DFT results

LiLu2NbO6 in R3 was studied in HSE06, where its E$_{f}$ equals -3.15 eV per atom.